First-principles data

[r2SCAN+rVV10] YSbAs2 (space group Pm, no. 6): volume = 25.4 Å3/atom
[r2SCAN meta-GGA] CuCaN (space group P4/mmm, no. 123): volume = 15.3 Å3/atom
[r2SCAN meta-GGA] La2Rh3CuP4 (space group P-4m2): volume = 17.0 Å3/atom
[r2SCAN+rVV10] C9H12N2O4 (space group Cc, no. 9): volume = 9.1 Å3/atom